Calculations on the reaction Ru(acac)3* + H* → Ru(acac)2* + Hacac* on Al-terminated RuAl(100) precovered with 11.2 H per nm² (1.61 nm² cell, Hacac: acetylacetone (enol), acac: acetylacetonate) with RPBE//rev-vdW-DF2 (remark: the barrier may be far too high, as the path may not begin at the reactant's lowest pose; a lower path, on which other bonds change too, may exist; only an estimate, as no saddle converged) yield an activation energy relative to the separately adsorbed reactants of 2.95 eV.
With optB88-vdW//rev-vdW-DF2, we obtain for the reaction Ir(MeCp)(cod)* + O* → Ir(cyclo[CCH2CH2CHCHCH2CH2CH])(MeCp)* + OH* on Ir(211) precovered with 7.7 O per nm² (1.82 nm² cell, cod: 1,5-cyclooctadiene) (remark: the same calculation in rev-vdW-DF2 missed its lab check on clean surfaces' barriers; an adsorbed state may be short-lived) an activation energy relative to the separately adsorbed reactants of 1.52 eV.
Calculations on the reaction TiCpCl3* + H* → TiCpCl2* + HCl* on Si-terminated TiSi(210) (axes b < c < a) with r2SCAN+rVV10//rev-vdW-DF2 (remark: the same calculation in rev-vdW-DF2 missed its lab check; only an estimate, as no saddle converged) yield an activation energy relative to the separately adsorbed reactants of 1.66 eV.
Calculations on the elementary step RhCl(PF3)2* + Al* → Rh(PF3)2* + AlCl* on Rh(211) with r2SCAN+rVV10//rev-vdW-DF2 (remark: the same calculation in rev-vdW-DF2 missed its lab check; a bond is so stretched that an adsorbate may be little more than its pieces; the barrier may be far too high, as the path may not begin at the reactant's lowest pose; the path may not begin at the reactant's pose; the slab's lower magnetic state isn't used; further bonds break past the saddle) yield an activation energy relative to the separately adsorbed reactants of 0.79 eV.
With RPBE//rev-vdW-DF2, we obtain for boron-assisted abstraction MoO2I2* + B* → MoO2I* + BI* on Mo(321) precovered with 16.2 B per nm² (lateral cell area: 1.11 nm²) (remark: it may split as it lands; the search may have missed a lower arrangement of the layer) an activation energy relative to the separately adsorbed reactants of 0.18 eV.
With RPBE//rev-vdW-DF2, we obtain for the reaction Ta(CH3)3Cl2* + H* → Ta(CH3)2Cl2* + CH4* on Al-terminated Al3Ta(110) precovered with 17.2 H per nm² (lateral cell area: 1.4 nm²) (remark: the surface itself rearranges; the layer rearranges into a higher form than its reference, and a lower one may exist; the barrier may be too high, as the path starts above the reactants' lowest state; the search may have missed a lower arrangement of the layer; may include a further rebuilding of the surface) an activation energy relative to the separately adsorbed reactants of 2.25 eV.
With r2SCAN+rVV10//rev-vdW-DF2, we obtain for the reaction Ti(CH3)2Cp2* + H* → Ti(CH3)Cp2* + CH4* on N/Ti-terminated TiN(100) (remark: the same calculation in rev-vdW-DF2 missed its lab check) an activation energy relative to the separately adsorbed reactants of 0.87 eV.
Calculations on the reaction SiN(CH3)2* + H* → HN(CH3)2* + Si* on Sc/Si-terminated ScSi(010) (axes c < a < b) with r2SCAN+rVV10//rev-vdW-DF2 (remark: the same calculation in rev-vdW-DF2 missed its lab check; a lower path, on which other bonds change too, may exist) yield an activation energy relative to the separately adsorbed reactants of 1.96 eV.
Calculations on the Langmuir–Hinshelwood step TiCl4(a) + Si(a) → TiCl3(a) + SiCl(a) on the Si/Ti-terminated (0001) face of Ti5Si3 with optB88-vdW//rev-vdW-DF2 (remark: the same calculation in rev-vdW-DF2 missed its lab check; the program warned about an electronic state; only an estimate, as no saddle converged) yield an activation energy relative to the separately adsorbed reactants of 0.67 eV.
Calculations on the reaction HfCp2* + H* → Hf(Cp)* + CpH* on Hf/N-terminated HfN(100) with RPBE//rev-vdW-DF2 (remark: only an estimate, as no saddle converged) yield an activation energy relative to the separately adsorbed reactants of 2.78 eV.
With RPBE//rev-vdW-DF2, we obtain for NiCl2_ads + Si(CH3)3_ads → NiCl_ads + SiCl(CH3)3_ads over Ni(111) (remark: only an estimate, as no saddle converged) an activation energy relative to the separately adsorbed reactants of 1.70 eV.
With r2SCAN+rVV10//rev-vdW-DF2, we obtain for the reaction SiH4* + Cl* → SiH3* + HCl* on Si-terminated PtSi(011) (axes b < a < c) precovered with 6.3 Cl per nm² (1.58 nm² cell) (remark: the same calculation in rev-vdW-DF2 missed its lab check on clean surfaces' barriers; the layer rearranges into a higher form than its reference, and a lower one may exist; only an estimate, as no saddle converged) an activation energy relative to the separately adsorbed reactants of 0.74 eV.
With optB88-vdW//rev-vdW-DF2, we obtain for the reaction Zr(CH3)Br3* + H* → ZrBr3* + CH4* on Al-terminated D023-ZrAl3(110) (remark: the same calculation in rev-vdW-DF2 missed its lab check) an activation energy relative to the separately adsorbed reactants of 0.98 eV.
With r2SCAN+rVV10//rev-vdW-DF2, we obtain for the reaction Ru(C6H6)(chd)* + O* → Ru(chd)* + cyclo[CH(O)CHCHCHCHCH]* on Ru(0001) precovered with 5.0 O per nm² (1.59 nm² cell, chd: 1,3-cyclohexadiene) (remark: the same calculation in rev-vdW-DF2 missed its lab check on clean surfaces' barriers; only an estimate, as no saddle converged) an activation energy relative to the separately adsorbed reactants of 1.21 eV.
With optB88-vdW//rev-vdW-DF2, we obtain for the NH2* + O* → NH* + OH* reaction on η2-phase CuAl(001) (Al/Cu-terminated, b < c < a) (remark: the same calculation in rev-vdW-DF2 missed its lab check) an activation energy relative to the separately adsorbed reactants of 1.17 eV.
Calculations on the reaction Si2H6* + F* → SiH3SiH2* + HF* on Si-terminated Mo3Si(110) precovered with 14.8 F per nm² (1.35 nm² cell) with rev-vdW-DF2 (remark: this method missed its lab check on clean surfaces' barriers; the surface itself rearranges; the layer rearranges into a lower form than its reference; it may split as it lands; the layer has a lower arrangement that the search missed; the barrier may be too high, as the path starts above the reactants' lowest state; the layer rearranges into a higher form than its reference, and a lower one may exist; may include a further rebuilding of the surface) yield an activation energy relative to the separately adsorbed reactants of 2.10 eV.
With RPBE//rev-vdW-DF2, we obtain for the reaction ZrBr4* + Si* → ZrBr3* + SiBr* on Si-terminated ZrSi2(021) (axes c < a < b) (remark: the saddle has no imaginary mode on a rigid slab) an activation energy relative to the separately adsorbed reactants of 0.47 eV.
Calculations on the reaction Ni(Cp)* + H* → Ni* + CpH* on Al-terminated Ni2Al3(10-11) with rev-vdW-DF2 (remark: this method missed its lab check; the saddle is only one stage's, and another may be higher; DFT didn't follow the whole path) yield an activation energy relative to the separately adsorbed reactants of 2.28 eV.
Calculations on adsorbed NH + adsorbed O → adsorbed OH + adsorbed N over Pt(111) with rev-vdW-DF2 (remark: this method missed its lab check) yield an activation energy relative to the separately adsorbed reactants of 1.56 eV.
Calculations on the conversion of adsorbed Al(CH3)3Cl and adsorbed TiCl3 into adsorbed Al(CH3)2Cl and adsorbed Ti(CH3)Cl3 on Al-terminated Al3Ti(110) with optB88-vdW//rev-vdW-DF2 (remark: the same calculation in rev-vdW-DF2 missed its lab check; the path's real top is probably higher; only an estimate, as no saddle converged; the top lies below the separated reactants or products) yield an activation energy relative to the separately adsorbed reactants of -0.04 eV.
With optB88-vdW//rev-vdW-DF2, we obtain for the reaction TiCpCl3* + SiCl3* → TiCpCl2* + SiCl4* on Si-terminated C49-TiSi2(021) (axes a < c < b) (remark: the same calculation in rev-vdW-DF2 missed its lab check; an adsorbed state has a lower form, perhaps behind a barrier; a lower path, on which other bonds change too, may exist) an activation energy relative to the separately adsorbed reactants of 1.48 eV.
With r2SCAN+rVV10//rev-vdW-DF2, we obtain for the reaction Ta(CH3)3Cl2* + H* → Ta(CH3)2Cl2* + CH4* on Si-terminated TaSi2(10-12) precovered with 13.8 H per nm² (lateral cell area: 1.53 nm²) (remark: the same calculation in rev-vdW-DF2 missed its lab check on clean surfaces' barriers; the surface itself rearranges; the layer rearranges into a higher form than its reference, and a lower one may exist) an activation energy relative to the separately adsorbed reactants of 1.24 eV.
With optB88-vdW//rev-vdW-DF2, we obtain for the reaction Ni(tmeda)Cl* + Al(C2H5)3Cl* → Ni(tmeda)(C2H5)Cl* + Al(C2H5)2Cl* on Al-terminated NiAl(100) (tmeda: tetramethylethylenediamine) (remark: the same calculation in rev-vdW-DF2 missed its lab check; close to its periodic image, so may depend on the cell's size; a much lower path may exist; only an estimate, as no saddle converged; further bonds break past the saddle) an activation energy relative to the separately adsorbed reactants of 2.71 eV.
With RPBE//rev-vdW-DF2, we obtain for the reaction Co(CH2CHCH2)(CO)3* + H* → Co(CO)3* + CH3CHCH2* on Co/Si-terminated CoSi2(110) (remark: an adsorbed state has a lower form, perhaps behind a barrier; the path may rise further; only an estimate, as no saddle converged) an activation energy relative to the separately adsorbed reactants of 0.40 eV.